r²SCAN+rVV10 run on a free-standing (211) film of 5 cation layers cut from antipolar orthorhombic (Pbca) HfO2, indexed on a 10.0 × 5.2 × 5.0 Å cell, in-plane lattice relaxed, with areas as cut, bare (remark: this method missed its lab check) finished: surface relaxation of the metal-layer spacing d_1,2 compared with the bulk crystal (first layer outermost, mean of both surfaces) = 1.4 %, surface relaxation of the metal-layer spacing d_2,3 compared with the bulk crystal (first layer outermost, mean of both surfaces) = 1.2 %
scalar-relativistic Hartree-Fock run on isolated system of one neutral indium atom and one neutral cesium atom, lowest-lying state found, measured from the free-atom dissociation limit (remark: not checked against measurements) finished: energy relative to the separated atoms at R = 2.4 Å = 3.065 eV, energy relative to the separated atoms at R = 2.6 Å = 1.624 eV, energy relative to the separated atoms at R = 2.8 Å = 0.794 eV, energy relative to the separated atoms at R = 3 Å = 0.331 eV
HSE06 on r²SCAN geometries run on amorphous indium gallium zinc oxide with an atomic ratio of In:Ga:Zn = 2:1:3, Zn atom (bonded to 4 O; 3.79 Å from the defect) at interstitial H (charge -1; as H on metal; nearest metals Ga at 1.7 Å, Zn at 2.0 Å, Zn at 2.4 Å, Zn at 2.8 Å and Zn at 3.2 Å) (remark: such values missed their lab check; a learned potential made the glass; usually not the lowest form at this charge) finished: ⁶⁷Zn quadrupole coupling C_Q (eQV_zz/h) = 29.7 MHz
r²SCAN+rVV10//rev-vdW-DF2 run on the reaction Ni(iPr-dad)2(g) + 4 SiH3Cl(g) → NiSi2(s) + 4 CH3C(CH2)NH2(g) + 2 SiCl2(g) + 2 C2H4(g) + 4 H2(g), iPr-dad: 1,4-diisopropyl-1,4-diazabutadiene (remark: this method missed its lab check, putting depositions too far uphill) finished: electronic reaction energy ΔE_r = 3.82 eV, Gibbs free energy change at 200 °C for gaseous reactants and products each at 1 bar = -1.69 eV, Gibbs free energy change at 300 °C for gaseous reactants and products each at 1 bar = -2.79 eV, Gibbs free energy change at 400 °C for gaseous reactants and products each at 1 bar = -3.89 eV
PBEsol on r²SCAN+rVV10 geometries run on perovskite (SrTiO₃)_8 containing 7 substitutional Hf at Ti positions, single SQS cell, stress σ = 0, SG P-1, pseudocubic setting with a ≤ b ≤ c (remark: this method missed its lab check) finished: optical dielectric constant along the a axis = 4.62, high-frequency relative permittivity ε_∞ in the b direction = 4.64, high-frequency dielectric constant along c = 4.65
PBEsol ΔSCF on r²SCAN+rVV10 geometries run on bare Cu(111) slab, Si atom (in Cl2HSi; bonded to H and 2 Cl, and to 3 Cu of the surface) of reacted SiHCl3 (split into Cl2HSi (on Cu) and Cl (on Cu)), adsorbed at an areal density of 1.14/nm² (remark: its lab check passed, but had no case like this; other products may be lower) finished: Si 2p3/2 BE (vs. E_F, one-point calibration to experiment) = 100.83 eV
DD-PBE0 run on interstitial O in amorphous In-Ga oxide (In:Ga = 1:1), at a site where it rests at charge 0 as a peroxide ion, with O bonded to In at 2.24 Å, In at 2.39 Å, In at 2.63 Å, and O bonded to In at 2.13 Å, In at 2.17 Å, Ga at 2.34 Å (remark: a learned potential made the glass; not checked against measurements, and a related check on crystals missed; a single hole may be bound too weakly; one site in one model; a lower form of another sort isn't counted) finished: U_eff = -0.99 eV
r²SCAN-D4//ωB97X-D3(BJ) run on the gas-phase dissociation POBr2 → PBr2 + O (remark: not checked against measurements) finished: bond dissociation energy (BDE) at 0 K = 5.02 eV